In experiments on V2O3 (R-3c), the work function is 4.9 eV (average for clean surface). DFT-r2SCAN predicts that a (01-12) slab of corundum-type V2O3 [#167] has a work function φ of 3.9 eV.